| Formula | Space group | Case | Method | Substitution energy [eV] |
|---|---|---|---|---|
| AgMnTiS4 (silver manganese titanium sulfide) | Imma, orthorhombic | Pb atom occupying an Ag lattice site (PbAg), 1/4 substitution | PBEsol | 0.43 |
| NaCl-type indium arsenide | - | S atom occupying an As lattice site (SAs), 1/16 substitution | PBEsol | -1.24 |